DFT results

When HgZnSi2P4 (I-4) is calculated with HSE06, the elastic modulus (E) is 130.6 GPa, the G is 52 GPa, the bulk modulus B is 89 GPa and the universal elastic anisotropy index A^U is 0.52.
When CdSiAsP (I212121) is calculated with HSE06, the elastic modulus (E) is 100.3 GPa, the G is 39 GPa and the bulk modulus B is 75 GPa.